DFT results

With ωB97M-V//ωB97X-D3(BJ), we obtain for the gas-phase dissociative electron attachment e⁻ + InMe2(OPh) → InMe(OPh) + CH3⁻ (remark: not checked against measurements) a thermochemical threshold Eth(0 K) of 2.68 eV.

With ωB97M-V//ωB97X-D3(BJ), we obtain for the gas-phase ion-pair formation e⁻ + Sb(vinyl)Cl2 → SbCl2⁻ + C2H3⁺ + e⁻ (remark: not checked against measurements; a ground state's spin is unsure) a thermochemical threshold Eth(0 K) of 9.38 eV.